Compound & Symmetry & Case & Functional & Remark & Result & experimental value \\
\hline
Zr6CuTe2 & P31m & S substituting for Te, 1 in 12 & r2SCAN+SOC & doubtful: it includes the strain energy of another functional's geometry & substitutional energy -0.61 eV & - \\
BiSeI (010) surface & Pnma & 4.2-Å-thick slab & HSE06@PBE & - & valence band maximum below the vacuum level 6.64 eV & BiSeI (Pnma): ionisation energy 6.3 eV (approximate, BiOI contamination on sample surface) \\
CuHg2BSe2S2 & P1 & - & HSE06 & - & calculated electronic band gap 0.90 eV & - \\
BaAg2 & P6/mmm & (11-20) surface, 14.4 Å film & r2SCAN & - & vacuum work function 2.90 eV & - \\
yttrium hafnium nitride (YHfN2) & R-3m & (11-20) face, 9.8-Å-thick slab & PBEsol & - & specific surface energy 2.73 J/m^2 & - \\
Ge4SnSiN8 & R3m & - & PBEsol & - & orientationally averaged effective hole mass (harmonic average) 0.718 m0; Voigt–Reuss–Hill shear modulus 162.1 GPa; VRH Young's modulus 394.0 GPa; elastic modulus C11 474.4 GPa; elastic modulus C12 128.6 GPa; elastic modulus C13 93.58 GPa & - \\
MgScZnIn & F-43m & Au substituting for Mg, 1 in 8 & r2SCAN+SOC & - & substitutional energy -0.12 eV & - \\
aluminum zirconium carbide (Al4Zr2C5) & R-3m & gold on the zirconium site, 1-in-8 replacement & MS1 & doubtful: it includes the strain energy of another functional's geometry & substitutional energy 6.73 eV & - \\
calcium magnesium oxide (CaMgO4) & P2_1/c & - & SevenNet-l3i5 (machine-learned potential) & - & compression modulus 91 GPa & - \\
Pt2Sn intermetallic & I4/mmm & (100) face, 9.8-Å-thick slab & HSE06 & - & DOS near EF (about ±0.2 eV) 0.330 states/eV per atom & - \\
GaAl4P4As & Imm2 & - & r2SCAN & doubtful & conduction-band effective mass 0.33 m0 & - \\
rhombohedral FeBiO3 & - & hafnium on the bismuth site, 1-in-6 replacement & rMS-RPBEl & doubtful & M_tot per cell 0.107 μB; highest spin moment of any atom 3.906 μB & - \\
scandium hafnium carbide (ScHf5C6) & C2/m & zirconium on the hafnium site (site 1 of 3), 1-in-20 replacement & HSE06 & - & DOS near EF (about ±0.4 eV) 0.192 states/eV per atom & - \\
HfTiNi8 intermetallic & P4/m & - & optB88-vdW & - & DOS near EF (about ±0.4 eV) 1.193 states/eV per atom & - \\
anti-ThCr2Si2-type BiLa2O2 & - & hafnium on the bismuth site, 1-in-5 replacement & rev-vdW-DF2 & - & DOS near EF (about ±0.4 eV) 0.247 states/eV per atom & - \\
Fe3Co4NiB4 & Cmm2 & - & r2SCAN & - & DOS near EF (about ±0.4 eV) 0.539 states/eV per atom; spin polarisation near the Fermi level -53.37 %; highest spin moment of any atom 2.577 μB & - \\
scandium copper germanide (Sc2CuGe2) & C2/m & (010) face, 4.0-Å-thick slab & r2SCAN & - & vacuum work function 3.84 eV & - \\
zirconium titanium niobium nitride (Zr2Ti3NbN6) & Pm & neutral zirconium on the titanium site (site 1 of 3), cell size N_atoms = 24 & r2SCAN & - & mean radial displacement of the defect's first coordination shell (positive outward) 0.060 Å; largest host-atom relaxation distance 0.112 Å & - \\
Sc2SbAsS6 & Pm & - & HSE06+D3(BJ) & - & orientationally averaged effective hole mass (harmonic average) 0.636 m0; Voigt–Reuss–Hill shear modulus 23.36 GPa; VRH Young's modulus 59.53 GPa; highest Γ-point phonon frequency of the simulation cell 368.6 cm⁻¹; ΔH_mix relative to ScSbS3 (P21/m) and ScAsS3 (P21/m) 7.146 meV per atom; isotropic Poisson ratio (VRH) 0.274 & - \\
HgZn3STe3 & Amm2 & (010) surface, 21.2 Å film & Stillinger-Weber (force field) & - & specific surface energy 0.58 J/m^2 & - \\
Pb3STeSe & C2 & - & HSE06 & - & ΔH_mix relative to Pb3SSe2 (C2/m) and Pb3STe2 (C2/m) 11.07 meV per atom & - \\
TiCoAl intermetallic & P6_3/mmc & - & HISS & doubtful: the average over energy may be far from the value at the Fermi level itself, and can even change the other way & DOS near EF (about ±0.4 eV) 0.170 states/eV per atom & - \\
zinc-blende InAs & F-43m & Mn substituting for In, 6.25% Mn & PBEsol & - & highest spin moment of any atom 3.541 μB & - \\
Lu3Li3Se5S & Cm & - & optB86b-vdW & - & calculated electronic band gap 1.66 eV & - \\